With PBEsol, we obtain for the (10-10) surface of LiSnS2 (R-3m) (6.5 Å film) a surface energy per unit area of 0.4 J m⁻².
Calculations on a ZnRhHf₂(110) slab (P4/mmm) (11.6 Å film) with r2SCAN yield a surface energy per unit area of 1.8 J m⁻².
Calculations on a WNb₂Si₂(100) slab (P4/mbm) (9.8 Å film) with PBEsol yield a surface energy per unit area of 2.6 J m⁻².
With HISS+SOC, we obtain for the (001) surface of LaSe2 (P21/c) (4.2 Å film) (remark: doubtful: it includes the strain energy of another functional's geometry) a surface energy per unit area of 0.4 J m⁻².
Calculations on an Al₂ZnAu₂La(112̄0) slab (P3̄m1) (4.4 Å film) with r2SCAN yield a surface energy per unit area of 1.1 J m⁻².
With PBEsol, we obtain for a MoCuO₄-III(010) slab (4.8 Å film) (remark: not the ground state; doubtful) a surface energy per unit area of 0.4 J m⁻².
With PET-OMat-S (machine-learned potential), we obtain for the (100) surface of YAu (Cmcm) (11.1 Å film) a surface energy per unit area of 1.0 J m⁻².
With PET-OMat-S (machine-learned potential), we obtain for a Sc₂MgSe(112̄0) slab (R3̄m) (9.0 Å film) a surface energy per unit area of 0.8 J m⁻².
Calculations on the (010) surface of Sc4CN (C2/m) (9.7 Å film) with HSE06 (remark: doubtful: it includes the strain energy of another functional's geometry) yield a surface energy per unit area of 2.0 J m⁻².
Calculations on the (100) surface of LaPd4Sn2 (P42/mnm) (4.0 Å film) with r2SCAN (remark: doubtful: it includes the strain energy of another functional's geometry) yield a surface energy per unit area of 1.3 J m⁻².
With N12, we obtain for a MoZr₂HfC₄(112̄0) slab (R3m) (6.5 Å film) (remark: doubtful: it includes the strain energy of another functional's geometry) a surface energy per unit area of 3.1 J m⁻².
With PET-OMat-S (machine-learned potential), we obtain for a CuRh₅(110) slab (P4/mmm) (7.6 Å film) a surface energy per unit area of 2.3 J m⁻².
With r2SCAN, we obtain for a BeCsBr₃(010) slab (Cmc2₁) (21.4 Å film) a surface energy per unit area of 0.1 J m⁻².
With PBEsol, we obtain for the (11-20) surface of SrCuP (P-6m2) (6.1 Å film) a surface energy per unit area of 1.1 J m⁻².
With PET-OMat-S (machine-learned potential), we obtain for a Bi₂HgSn₂(100) slab (P4/mbm) (12.9 Å film) a surface energy per unit area of 0.2 J m⁻².
With r2SCAN, we obtain for the (11-20) surface of ScMoC2 (P63/mmc) (7.8 Å film) a surface energy per unit area of 2.7 J m⁻².
With PET-MAD-S 1.6 (machine-learned potential), we obtain for the (110) surface of Hf4PdCu (P4/mmm) (6.7 Å film) a surface energy per unit area of 2.1 J m⁻².
Calculations on a Nb₅Ta₆(100) slab (C2/m) (17.6 Å film) with vdW-DF2 (remark: doubtful: it includes the strain energy of another functional's geometry) yield a surface energy per unit area of 2.2 J m⁻².
With TM, we obtain for an Al₃AuY₄(110) slab (P4/mmm) (10.1 Å film) (remark: doubtful: it includes the strain energy of another functional's geometry) a surface energy per unit area of 1.3 J m⁻².
Calculations on an AgAu₃(112̄0) slab (P6̄m2) (4.3 Å film) with PBEsol yield a surface energy per unit area of 1.2 J m⁻².
Calculations on an Y₄SiGeS₂(100) slab (I4̄m2) (5.6 Å film) with HSE06 (remark: doubtful: it includes the strain energy of another functional's geometry) yield a surface energy per unit area of 0.7 J m⁻².
Calculations on a Ni₃Ti₂Si₄(110) slab (Cmce) (9.4 Å film) with r2SCAN yield a surface energy per unit area of 1.9 J m⁻².
With PBEsol, we obtain for the (110) surface of Cu3BiSe4 (Pmn21) (10.4 Å film) a surface energy per unit area of 0.3 J m⁻².
With MACE-MPA-0 (machine-learned potential), we obtain for an YKTe₂(101̄0) slab (R3̄m) (12.8 Å film) a surface energy per unit area of 0.8 J m⁻².
Calculations on the (010) surface of NaGaO2 (Pna21) (3.6 Å film) with PBEsol+D3 (remark: doubtful: it includes the strain energy of another functional's geometry) yield a surface energy per unit area of 1.4 J m⁻².
Calculations on a GaCd₂AgSe₄(010) slab (Cm) (4.2 Å film) with HSE03 (remark: doubtful: it includes the strain energy of another functional's geometry) yield a surface energy per unit area of 0.2 J m⁻².
With BLYP, we obtain for the (100) surface of La5Ir2Zn5 (C2/m) (11.5 Å film) (remark: doubtful: it includes the strain energy of another functional's geometry) a surface energy per unit area of 0.9 J m⁻².
Calculations on a Sn₃Ni₂(101̄1) slab (R3̄c) (10.5 Å film) with BLYP (remark: doubtful: it includes the strain energy of another functional's geometry) yield a surface energy per unit area of 0.6 J m⁻².
With r2SCAN, we obtain for the (10-10) surface of CoV (P63/mmc) (8.1 Å film) (remark: doubtful) a surface energy per unit area of 2.8 J m⁻².
With PBEsol, we obtain for the (110) surface of CaPtP (Pmc21) (7.7 Å film) a surface energy per unit area of 1.4 J m⁻².
With WC, we obtain for a NiPtSb₄(110) slab (P2/m) (12.6 Å film) (remark: doubtful: it includes the strain energy of another functional's geometry) a surface energy per unit area of 0.8 J m⁻².
With HSE06, we obtain for an AlGaAu₂Ca(100) slab (I4̄m2) (4.1 Å film) (remark: doubtful: it includes the strain energy of another functional's geometry) a surface energy per unit area of 1.0 J m⁻².